At the r²SCAN shifted to the HSE06 gap level, monoclinic Cu₂O₄Y [C2/c, monoclinic] shows a long-wavelength index of refraction of 2.60, an electronic contribution to the dielectric constant of 6.76, a refractive index at 589 nm of 3.67, a birefringence in the long-wavelength limit of 0.608, a birefringence at 589 nm of 0.892 and an E_onset (direct absorption, α = 1/μm) of 1.88 eV. At the r²SCAN+rVV10 shifted to the HSE06 gap level, monoclinic Cl₆KNa₂Tl₃ [C2/m, monoclinic] shows a long-wavelength index of refraction of 1.86, an electronic contribution to the dielectric constant of 3.46, a refractive index at 589 nm of 1.91, a birefringence in the long-wavelength limit of 0.034, a birefringence at 589 nm of 0.036 and an Abbe number of 24.